Computed values

zinc-blende hafnium carbide (F-43m)
functional: WC
Hill-averaged shear modulus GH: 23.01 GPa
E_Hill: 66.02 GPa
single-crystal elastic constant C11: 175.3 GPa
single-crystal elastic constant C12: 165.5 GPa
single-crystal elastic constant C44: 55.35 GPa
lab value: HfC (B1 NaCl, Fm-3m): shear modulus = 193 GPa; HfC (Fm-3m): Young's modulus = 480 GPa (ceramic)

Al2AsSb (P-4m2), on the lattice of Ga2AsSb
functional: DFT-PBE
Hill-averaged shear modulus GH: 33.44 GPa
E_Hill: 83.47 GPa
single-crystal elastic constant C11: 105.8 GPa
single-crystal elastic constant C12: 20.51 GPa
single-crystal elastic constant C13: 39.62 GPa

tetragonal ordered ZnS0.6Te0.4 (I-4m2)
functional: PBEsol+D3(BJ)
Hill-averaged shear modulus GH: 24.62 GPa
E_Hill: 65.74 GPa
single-crystal elastic constant C11: 113.1 GPa
single-crystal elastic constant C12: 36.39 GPa
single-crystal elastic constant C13: 55.15 GPa

Mg2HfGeO6 (R3)
functional: MACE-MPA-0 (machine-learned potential)
Hill-averaged shear modulus GH: 79.07 GPa
E_Hill: 200.3 GPa
single-crystal elastic constant C11: 287.7 GPa
single-crystal elastic constant C12: 111.5 GPa
single-crystal elastic constant C13: 70.86 GPa
single-crystal elastic constant C33: 223.6 GPa

tetragonal Li2PbNAs (P4/mmm)
functional: MACE-MPA-0 (machine-learned potential)
Hill-averaged shear modulus GH: 27.15 GPa
E_Hill: 70.63 GPa
single-crystal elastic constant C11: 111.4 GPa
single-crystal elastic constant C12: 58.38 GPa
single-crystal elastic constant C13: 26.24 GPa
single-crystal elastic constant C33: 96.19 GPa

TaMo7 (P2/m)
functional: EAM (force field)
Hill-averaged shear modulus GH: 117.0 GPa
E_Hill: 304.9 GPa

CuAu-ordered In0.5Ga0.5Sb
functional: DFT-PBE
remark: doubtful
Hill-averaged shear modulus GH: 21.44 GPa
E_Hill: 54.62 GPa
single-crystal elastic constant C11: 69.45 GPa
single-crystal elastic constant C12: 21.24 GPa
single-crystal elastic constant C13: 29.47 GPa
single-crystal elastic constant C33: 62.78 GPa

hexagonal lithium scandate (P-6m2)
functional: MACE-MPA-0 (machine-learned potential)
Hill-averaged shear modulus GH: 43.40 GPa
E_Hill: 115.0 GPa
νH: 0.325
longitudinal acoustic velocity (polycrystalline average): 7.523 km s⁻¹
transverse sound velocity vt of the polycrystalline aggregate: 3.830 km s⁻¹
θD^el: 561.7 K